Q: What does PBEsol give for ScBiO3 in Cc (uniaxial strain ∥ [001]: +1.5%)?
A: The m_e* is 0.52 m₀.

Task: estimate the LDA result for carbon disulfide in Cmce (under 1.5 GPa).
Answer: m_e* 0.49 m₀

Task: estimate the PBEsol result for GaAl6NAs6 in Cm (remark: doubtful: the gap is so narrow that the bands may be inverted).
Answer: m_e* 0.10 m₀

Q: What does PBEsol give for Ga2S2Te in I4_1md (uniaxial strain ∥ [100]: +1%) (remark: doubtful)?
A: The m_e* is 0.38 m₀.

Q: What does r²SCAN give for cesium hexafluorostannate in Fm-3m?
A: The m_e* is 0.69 m₀.

Q: What does r²SCAN give for CdI2-type silicon disulfide (shear strain of +6.75% between the [0001] and [11-20] directions)?
A: The m_e* is 0.38 m₀.

Q: What does LDA give for C18H12N4 in P-1 (under 1 GPa)?
A: The m_e* is 1.13 m₀.

Task: estimate the HSE06 result for Cs4Rb4ZnHgBi4 in C2/m (under 1.5 GPa).
Answer: m_e* 0.24 m₀

Task: estimate the r²SCAN result for K2Se5 in C2/m (at 1 GPa).
Answer: m_e* 0.39 m₀

Task: estimate the r²SCAN result for CaCdPH in P6_3mc ((0001) biaxial strain, ε = +1%).
Answer: m_e* 0.47 m₀

Q: What does rVV10 give for C8H8N2O2 in C2/c (at 3 GPa)?
A: The m_e* is 1.55 m₀.

Q: What does HSE06 give for Li2HgGeS2Se2 in Fmm2 ((001) biaxial strain, ε = -1%)?
A: The m_e* is 0.20 m₀.

Task: estimate the r²SCAN result for Cd2Al3GaS8 in C2.
Answer: m_e* 0.28 m₀

Task: estimate the r²SCAN+D3(BJ) result for MgCdSn4O6 in Pm (remark: doubtful: the gap is so narrow that the bands may be inverted).
Answer: m_e* 0.72 m₀

Q: What does rVV10 give for PbSnS2 in Amm2?
A: The m_e* is 0.23 m₀.

Q: What does LDA give for PbHg3S4 in P-43m?
A: The m_e* is 0.44 m₀.

In the lab, unstrained CuAlS2 (I-42d) shows an electron mass of 0.12 m_e (single crystal, exciton reflectivity analysis).
Q: What does r²SCAN give for chalcopyrite copper aluminum disulfide (shear strain of +2.25% between the [100] and [001] directions) (remark: doubtful: the result may have an error that comes from the set-up or the analysis)?
A: The m_e* is 0.30 m₀.

Task: estimate the r²SCAN result for AlSiO3 in P-31m ((0001) biaxial strain, ε = +1%) (remark: doubtful: two programs disagree under PBEsol).
Answer: m_e* 1.18 m₀

Q: What does r²SCAN+D3(BJ)-ATM give for LuSF in R-3m (shear strain of +2.25% between the [0001] and [11-20] directions) (remark: doubtful)?
A: The m_e* is 0.54 m₀.

Q: What does r²SCAN give for Cd2HgZn2Se5 in R3m?
A: The m_e* is 0.07 m₀.

Task: estimate the LDA result for SrSnZr2O6 in R3.
Answer: m_e* 1.96 m₀

Task: estimate the PBEsol result for In4AlP4As in R3m (-2% biaxial strain in the (11-20) plane).
Answer: m_e* 0.07 m₀

Q: What does rVV10 give for RbPaF6 in Cmme (under 7.5 GPa) (remark: doubtful)?
A: The m_e* is 6.67 m₀.

Q: What does TASK give for orthorhombic BeSiN2 in Pna21 (-1% biaxial strain in the (010) plane)?
A: The m_e* is 0.45 m₀.